Na substituting for Hf (NaHf) in monoclinic hafnium zirconate (HfZrO$_{4}$) (P2$_{1}$) (alloy with ordered site occupancies) was studied in r²SCAN (remark: this charge state isn't settled), where its distance from the Na atom to its nearest neighbour, O (charge +2) equals 2.15 Å, its displacement of the Na atom from the lattice site (charge +2) equals 0.33 Å, its distance from the Na atom to its nearest neighbour, O (charge 0) equals 2.09 Å and its displacement of the Na atom from the lattice site (charge 0) equals 0.27 Å.